Simulation summary

Compound & Case & Functional & Remark & Piezoelectric stress coefficient e$_{33}$ [C m⁻²] & Piezoelectric stress coefficient e$_{31}$ [C m⁻²] & Piezoelectric stress coefficient e$_{32}$ [C m⁻²] & Piezoelectric stress coefficient e$_{15}$ [C m⁻²] & Piezoelectric stress coefficient e$_{24}$ [C m⁻²] \\
\hline
HfO$_2$ in the polar orthorhombic Pca2₁ phase with La on 6.25% of the cation sublattice, layered by filling adjacent cation planes ⊥ b in turn, and charge-compensating vacancies on 1.56% of O sites & cell and ions relaxed to zero stress, Hf$_{30}$La$_2$O$_{63}$ cell, single-domain state, 1 along the long axis, 3 along P measured from the fluorite phase & DFT-r2SCAN & not checked against measurements & -1.54 & -2.21 & -1.53 & -0.47 & 0.53 \\
Hf$_{0.5}$Zr$_{0.5}$O$_2$ (polar orthorhombic, No. 29) doped with La on 3.12% of cation sites and H on 1.56% of anion sites & zero external stress, one Zr$_{16}$Hf$_{15}$LaO$_{63}$H SQS supercell, one domain, index 1 for the long axis and 3 for the polar axis, pointing along P relative to fluorite & r²SCAN+rVV10 & not checked against measurements & -1.55 & -1.63 & -1.64 & -0.25 & 0.64 \\
polar orthorhombic (Pca21) Hf$_{0.5}$Zr$_{0.5}$O$_2$ with Mg on 3.12% of the cation sites and Ta on 6.25% of the cation sites & zero external stress, one Zr$_{15}$Hf$_{14}$Ta$_2$MgO$_{64}$ SQS supercell, one domain, index 1 for the long axis and 3 for the polar axis, pointing along P relative to fluorite & r²SCAN+rVV10 & not checked against measurements & -1.53 & -1.77 & -1.67 & -0.26 & 0.70 \\
Pca2_1 Hf$_{0.5}$Zr$_{0.5}$O$_2$:(Gd,Si) with 12.5% Gd and 6.25% Si on the cation sublattice and 3.12% charge-compensating V_O on the O sublattice & zero external stress, one Hf$_{13}$Zr$_{13}$Gd$_4$Si$_2$O$_{62}$ SQS supercell, one domain, index 1 for the long axis and 3 for the polar axis, pointing along P relative to fluorite & DFT-r2SCAN & not checked against measurements; a more distorted form of the stress-free polar phase is lower & -1.39 & -1.75 & -1.25 & -0.05 & 0.50 \\